First-principles data

Q: What does r²SCAN give for S4 Ti1 V1 (#109) (remark: doubtful: the cell and its end members may not have kept one structure)?
A: The energy of mixing from TiS2 and VS2 in the P42/mnm structure is 20.12 meV/atom.

Task: estimate the optB86b-vdW+SOC result for TiV3S8 (Immm) (remark: doubtful: it includes the strain energy of another functional's geometry).
Answer: energy of mixing from TiS2 and VS2 in the P42/mnm structure 10.28 meV/atom